Task: estimate the PET-OMat-S (machine-learned potential) result for Zr4NbC4 (space group #87) (remark: without LO-TO splitting).
Answer: highest zone-center phonon 633 cm-1

Task: estimate the PET-OMat-S (machine-learned potential) result for MnFe2Ni2 (space group #166) (remark: without LO-TO splitting).
Answer: highest zone-center phonon 266 cm-1

Task: estimate the EAM (force field) result for WPt3Cu2 (space group P4/mmm) (remark: doubtful: it relaxed to a cell whose proportions differ from the given one's by over 8%; without LO-TO splitting).
Answer: highest zone-center phonon 221 cm-1

Task: estimate the PBEsol result for MgMnAu2 (space group Fm-3m) (remark: without LO-TO splitting).
Answer: highest zone-center phonon 258 cm-1

Q: What does PBEsol give for Ni3GeSi (space group #187) (remark: without LO-TO splitting)?
A: The highest zone-center phonon is 446 cm-1.

Q: What does PET-OMAD-S (machine-learned potential) give for CaMgAgGa (space group F-43m) (remark: without LO-TO splitting)?
A: The highest zone-center phonon is 218 cm-1.

Task: estimate the SG4 result for Li2SrSe2 (space group #164) (remark: without LO-TO splitting).
Answer: highest zone-center phonon 351 cm-1

Q: What does PBEsol give for TiRuIrAl (space group #216) (remark: without LO-TO splitting)?
A: The highest zone-center phonon is 329 cm-1.

Task: estimate the EAM (force field) result for CoNiCu (space group #129) (remark: without LO-TO splitting).
Answer: highest zone-center phonon 308 cm-1

Q: What does PBEsol give for TiRuO4 (space group P21/c) (remark: without LO-TO splitting)?
A: The highest zone-center phonon is 726 cm-1.

Task: estimate the PET-OMat-S (machine-learned potential) result for CaYPt4In2 (space group #187) (remark: without LO-TO splitting).
Answer: highest zone-center phonon 204 cm-1

Q: What does PBEsol give for Sr2PtNiO6 (space group #148) (remark: without LO-TO splitting)?
A: The highest zone-center phonon is 599 cm-1.

Task: estimate the PET-OMat-S (machine-learned potential) result for Hf3AuGa3 (space group #12) (remark: without LO-TO splitting).
Answer: highest zone-center phonon 246 cm-1

Task: estimate the MACE-MPA-0+D3(BJ) (machine-learned potential) result for NbSe2IBr (space group #2) (remark: without LO-TO splitting).
Answer: highest zone-center phonon 313 cm-1

Q: What does PBEsol give for ZrTi2Nb6 (space group #12) (remark: without LO-TO splitting)?
A: The highest zone-center phonon is 203 cm-1.

Task: estimate the PBEsol result for HfTiN2 (space group #194) (remark: without LO-TO splitting).
Answer: highest zone-center phonon 634 cm-1

Q: What does PET-MAD-S 1.6 (machine-learned potential) give for Ti6RuCu5 (space group Cmm2) (remark: without LO-TO splitting)?
A: The highest zone-center phonon is 281 cm-1.

Q: What does PBEsol give for Ti3Mo2 (space group R-3m) (remark: without LO-TO splitting)?
A: The highest zone-center phonon is 251 cm-1.

Task: estimate the PBEsol result for Na2CdSiSe4 (space group I-42m) (remark: without LO-TO splitting).
Answer: highest zone-center phonon 395 cm-1

Task: estimate the rVV10 result for MgCd2Cl6 (space group C2/m) (remark: without LO-TO splitting).
Answer: highest zone-center phonon 285 cm-1

Task: estimate the PBEsol result for Cs2TcBr4I2 (space group #139) (remark: without LO-TO splitting).
Answer: highest zone-center phonon 227 cm-1

Task: estimate the MEAM (force field) result for Pd3Ni7 (space group #12) (remark: without LO-TO splitting).
Answer: highest zone-center phonon 273 cm-1

Task: estimate the PBEsol result for PoGa2Se4 (space group #87) (remark: without LO-TO splitting).
Answer: highest zone-center phonon 279 cm-1

Task: estimate the PBEsol result for PtNi3Al4 (space group I4/mmm) (remark: without LO-TO splitting).
Answer: highest zone-center phonon 370 cm-1